{"compound": "sigma-Ta2Al", "space_group": "P42/mnm, No. 136", "lab value": "formation enthalpy = -34.2 kJ/mol, or -0.118 eV/atom (298 K, Knudsen effusion mass spectrometry)", "method": "r2SCAN", "formation energy [eV/atom]": -0.30}
{"compound": "La5ScMg4", "space_group": "P4/mmm, No. 123", "method": "r2SCAN", "formation energy [eV/atom]": -0.08}
{"compound": "TiV14W", "space_group": "Cmmm, No. 65", "method": "r2SCAN", "formation energy [eV/atom]": 0.01}
{"compound": "La2MnIr3", "space_group": "R-3m", "method": "r2SCAN", "formation energy [eV/atom]": -0.71}